First-principles data

Be(BH4)2 [C2/c] by r2SCAN+rVV10 → hole effective mass at 15° from the a axis 2.1 m₀, effective hole mass along a direction tilted 15° from the normal to the a–b plane 5.4 m₀, hole mass along the b-axis 5.6 m₀
trigonal BaV2SiO8 [P-3, #147] by r2SCAN meta-GGA → 11 component of the elastic stiffness tensor in Voigt notation 91.2 GPa, 12 component of the elastic stiffness tensor in Voigt notation -9.9 GPa, 13 component of the elastic stiffness tensor in Voigt notation 32.2 GPa, 33 component of the elastic stiffness tensor in Voigt notation 97.0 GPa, 44 component of the elastic stiffness tensor in Voigt notation 48.4 GPa, 14 component of the elastic stiffness tensor in Voigt notation 4.4 GPa
orthorhombic CaNi5Al7 [Imm2, #44] by r2SCAN meta-GGA → Ni 3d electron count per atom (filled states) 8.9, normalized first moment of the occupied Ni 3d projected density of states about EF -2.11 eV, Al 3p electron count per atom (filled states) 2.4, normalized first moment of the occupied Al 3p projected density of states about EF -3.74 eV
KPd2Sb2 [C2/m] by r2SCAN+rVV10 → volume-normalized absorption cross section of a small nanosphere in water (400–700 nm) 28 μm²/μm³, volume-normalized absorption cross section of a small nanosphere in water (700–1350 nm) 7.8 μm²/μm³
Ni3GaB [P63/mmc] by r2SCAN meta-GGA → unscreened intraband plasma energy 4.16 eV, minimum Drude plasma frequency over polarization directions 4.02 eV, lowest-energy plasmon 17.21 eV, −ε′/ε″ (633 nm) 0.13, solar absorptance αs (opaque) 44 %, T_vis of a 10 nm film 37 %
hexagonal BaCo2Ga9 [P6/mmm, #191] by r2SCAN meta-GGA → ωp 3.31 eV, rms band velocity at the Fermi level 7.31 ×10⁵ m/s, ρ·λ 33.9 ×10⁻¹⁶ Ω m², smallest principal plasma frequency 2.98 eV, largest principal value of ωp 3.88 eV, ρ0λ along the best axis 25.0 ×10⁻¹⁶ Ω m²
monoclinic C20H12CuN2O4 [C2/c, #15] by r2SCAN+rVV10 → heat of formation -0.18 eV per atom
orthorhombic Mg14ZrAl [Amm2, #38] by r2SCAN meta-GGA → minimum Mg–Al interatomic distance 3.05 Å, Mg–Mg nearest-neighbor distance 3.06 Å, minimum Mg–Zr interatomic distance 3.10 Å
Zr2Ag3Al2 [Cmmm] by r2SCAN meta-GGA → abs(CQ) for Al 5.51 MHz, frequency of the uppermost Al NQR line 1.63 MHz
Hf2AuZn [P4/mmm] by r2SCAN meta-GGA → minimum Hf–Au interatomic distance 2.93 Å, minimum Hf–Zn interatomic distance 2.93 Å
tetragonal Mg6MnVO8 [P4/mmm, #123] by HSE06 hybrid DFT → largest absolute integrated magnetization in any Mn atomic sphere 4.15 μB, largest absolute integrated magnetization in any V atomic sphere 2.20 μB
orthorhombic ZrAl2Ge2 [Cmcm, #63] by r2SCAN meta-GGA → average volume of zirconium atoms by Bader partitioning 14.8 Å³, average volume of aluminum atoms by Bader partitioning 13.8 Å³, average volume of germanium atoms by Bader partitioning 22.3 Å³
PtGe4 [P4/nbm] by r2SCAN meta-GGA → real dielectric function ε1(633 nm) -7.3, imaginary relative permittivity (2nk) at 633 nm 35
monoclinic AuBiAs2 [C2/m, #12] by r2SCAN meta-GGA → theoretical band gap including spin-orbit coupling 0.00 eV
orthorhombic Nb2FeB2 [Cmmm, #65] by r2SCAN meta-GGA → electronic DOS at the Fermi energy 0.32 per eV per atom
LiNbO3-type PbZnO3 [R3c] by r2SCAN meta-GGA → 11 component of the elastic stiffness tensor in Voigt notation 259 GPa, 12 component of the elastic stiffness tensor in Voigt notation 135 GPa, 13 component of the elastic stiffness tensor in Voigt notation 98.0 GPa, 33 component of the elastic stiffness tensor in Voigt notation 192 GPa, 44 component of the elastic stiffness tensor in Voigt notation 51.4 GPa, 14 component of the elastic stiffness tensor in Voigt notation 4.0 GPa